First-principles data

crystal	symmetry	theory	result
Zr5Si2Se2	Cmce, No. 64	r2SCAN meta-GGA	ρλ along the worst axis 57.4 ×10⁻¹⁶ Ω m²
Cu6NbWTe8	P-4m2, No. 115	r²SCAN+rVV10	ρλ along the worst axis 95.2 ×10⁻¹⁶ Ω m²; transport spin polarisation 81 %
La3Ru2Sn3	C2/m	r2SCAN meta-GGA	ρλ along the worst axis 30.6 ×10⁻¹⁶ Ω m²
Mg6RhPd5	Cmmm, No. 65	r2SCAN meta-GGA	ρλ along the worst axis 16.9 ×10⁻¹⁶ Ω m²
CaMg5Pt2	Immm	r2SCAN meta-GGA	ρλ along the worst axis 14.3 ×10⁻¹⁶ Ω m²
Ta3Fe7NiPt	P3m1, No. 156	r2SCAN meta-GGA	ρλ along the worst axis 33.7 ×10⁻¹⁶ Ω m²
AgAu5	P4/mmm, No. 123	r2SCAN meta-GGA	ρλ along the worst axis 10.8 ×10⁻¹⁶ Ω m²
Zr3Cu4Ge4	Immm, No. 71	r2SCAN meta-GGA	ρλ along the worst axis 22.4 ×10⁻¹⁶ Ω m²